Simulation summary

r²SCAN predicts that the silicon–nitrogen complex (Si$_{\mathrm{Hf}}$–N$_{\mathrm{O}}$) in m-HfO$_2$ (most favourable atomic arrangement for each defect charge) (remark: not checked against measurements) has a ΔV$_{rel}$ (q = +2, E$_F$ = E$_V$) of 1.5 Å³ and a relaxation volume of the defect with charge +2, electron chemical potential at the CBM of 3.2 Å³.
r²SCAN predicts that off-center S on Co's site in CoSi in P213 has a relaxation volume in a 216-site supercell of 9.7 Å³, a shortest defect–Co distance of 2.15 Å, a displacement of the S defect atom from its site center of 0.69 Å and a Bader net charge of the sulfur atom forming the defect of -1.31 e.
DD-r2SCAN predicts that the hydrogen–phosphorus complex (H$_{\mathrm{i}}$–P$_{\mathrm{Si}}$) in zinc-blende Si$_{0.5}$Ge$_{0.5}$ (ordered phase of the alloy, minimum-energy defect configuration at each q) (remark: not checked against measurements) has a V$_{rel}$ (q = 0) of 1.8 Å³, a dE_f/dε for biaxial strain in the (001) plane, tension positive, q = 0 of -13 meV/%, a strain sensitivity of the defect formation energy under [110] uniaxial tensile stress, signed minimum over orientations (q = 0) of -15 meV/% and a strain sensitivity of the defect formation energy under [110] uniaxial tensile stress, signed maximum over orientations (q = 0) of 3 meV/%.
r²SCAN gives rhenium at the gallium position in monoclinic Ga$_2$O$_3$ (most favourable atomic arrangement for each defect charge) (remark: not checked against measurements) a ΔV$_{rel}$ (q = +1, E$_F$ = E$_V$) of 4.7 Å³ and a relaxation volume of the defect with charge +1, electron chemical potential at the CBM of 12.0 Å³.